AM05 predicts that Zr₂Co₂Ag (space group Immm, No. 71) (constrained to the Zr₂Co₂Cu lattice) has a density of states within about 0.2 eV of the Fermi energy of 0.872 states/eV per atom. HSE06 predicts that LaPdGe₂Sn (space group I4mm, No. 107) has a density of states within about 0.2 eV of the Fermi energy of 0.220 states/eV per atom. N12 gives MgSc₂InN (space group P4/mmm, No. 123) a density of states within about 0.2 eV of the Fermi energy of 0.219 states/eV per atom. mBEEF gives HfTiRu2 (space group Fm-3m) a density of states within about 0.2 eV of the Fermi energy of 0.198 states/eV per atom. PBEsol+SOC predicts that Y2ZnGa (space group P4/mmm) has a density of states within about 0.2 eV of the Fermi energy of 0.695 states/eV per atom and a mean Fermi velocity ⟨vF⟩ of 3.365 10⁵ m/s. OFR2 predicts that cobalt monosilicide (space group Pnma, No. 62) (+0.5% uniaxial deformation along [010]) has a density of states within about 0.2 eV of the Fermi energy of 0.540 states/eV per atom, a strain energy of 0.101 meV/atom and a σ (uniaxial, tension positive) of 0.706 GPa. HSE06 predicts that W₂TaSi₆ (space group Fmmm, No. 69) has a density of states within about 0.2 eV of the Fermi energy of 0.216 states/eV per atom. LDA gives Rh2ZnSi (space group P4/mmm) (on the lattice of Rh2ZnAl) a density of states within about 0.2 eV of the Fermi energy of 0.340 states/eV per atom and a mean Fermi velocity ⟨vF⟩ of 4.943 10⁵ m/s.